Q: What does r2SCAN+rVV10 give for As in an interstitial position in molybdenite (molybdenum(IV) sulfide) (space group P6_3/mmc, #194)?
A: The QTAIM charge of the As atom with the defect in the +3 charge state is 1.12 e, the QTAIM charge of the As atom with the defect in the +2 charge state is 0.91 e, the QTAIM charge of the As atom with the defect in the +1 charge state is 0.76 e and the QTAIM charge of the As atom with the defect in the -1 charge state is -0.02 e.

Q: What does r2SCAN+rVV10 give for an As-on-Al substitution in B3 aluminium antimonide?
A: The QTAIM charge of the As atom with the defect in the +2 charge state is -0.31 e, the QTAIM charge of the As atom with the defect in the +1 charge state is -0.23 e and the QTAIM charge of the As atom with the defect in the 0 charge state is -0.15 e.